Calculated properties

| Crystal | Symmetry | Case | Theory | Remark | ¹⁷O A-tensor eigenvalue of smallest magnitude [MHz] | ¹⁷O principal hyperfine coupling constant (middle by magnitude) [MHz] | ¹⁷O HFC principal value Aii (greatest in magnitude) [MHz] | A_iso^core(¹⁷O) [MHz] |
|---|---|---|---|---|---|---|---|---|
| α-quartz SiO2 | No. 154 | interstitial fluorine adjacent to interstitial hydrogen (F_i–H_i), charge +1, spin 1/2, about C1 symmetry, nucleus: O with 2 Si at 1.62 Å, 2.86 Å from the atom with the most spin | DFT-HSE06 | HSE06, which gave the structure, may spread the hole too far | -1.31 | -1.45 | -9.24 | 1.85 |